According to r2SCAN meta-GGA, Cu3(AsO4)2 (P-1) has a Cu-projected mean phonon frequency of 200 1/cm, an As-projected mean phonon frequency of 322 1/cm and an O-projected mean phonon frequency of 471 1/cm. At the r2SCAN meta-GGA level, Ga2Ti2O7 (P2_1/c) shows a Frohlich constant for electrons of 4.28, a polaron binding energy E_pol (electron) of 361 meV, an electron polaron effective mass of 12 m_0, a Fröhlich α (holes) of 3.04, a hole polaron binding energy of 255 meV and a m* (hole polaron) of 4.0 m_0. At the r2SCAN+rVV10 level, Ba2TiSe4 (P2_1/m) shows a lattice vibrational free energy at 50 K of 24 meV per atom, a lattice vibrational free energy at 100 K of 17 meV per atom, a lattice vibrational free energy at 200 K of -11 meV per atom, a lattice vibrational free energy at 298 K of -49 meV per atom, a lattice vibrational free energy at 600 K of -211 meV per atom and a lattice vibrational free energy at 1000 K of -484 meV per atom. According to r2SCAN meta-GGA, the Sb(3d) photoemission peak of Ag3SbBr2F6 (C2/m) (reference: antimony, in space group 166) has a VBM-referenced binding energy (BE) of 530.74 eV, a core-level shift (CLS) of 2.54 eV, a core-level shift excluding final-state screening of 0.34 eV and a core-level shift due to final-state effects of 2.20 eV. According to r2SCAN + SOC, p-type conduction in Ba2Cu2O5 (Pna2_1) (remark: The undoped crystal's own electrons and holes change the coefficient by 10 μV/K or more up to 10¹⁹ per cm³ at 900 K, and the second set's often at heavier doping and lower temperature too. Those values, of which some even have their sign reversed, hang on the gap, and on giving electrons and holes the same relaxation time. r2SCAN usually makes a gap too narrow. HSE06 gives these bands a gap of 2.54 eV; The holes are so heavy that they may hop rather than move in bands, which the calculation assumes) has a S (300 K, doping 1e+18 cm⁻³) of 794 uV/K, a S (300 K, doping 1e+19 cm⁻³) of 596 uV/K, a S (300 K, doping 1e+20 cm⁻³) of 397 uV/K and a S (300 K, doping 1e+21 cm⁻³) of 197 uV/K. According to r2SCAN+U and HSE06, CaZnCoF6 (P-31c) has a max. polar LO freq. of 504 1/cm. According to r2SCAN meta-GGA, HfF4 (P42/m) has a static dielectric constant ε0 of 9.6. At the r2SCAN meta-GGA level, Mg2InTaN4 (I-42m) (remark: signs depend on the cell's orientation) shows a r41 of 1.69 pm/V and a r63 of 1.15 pm/V.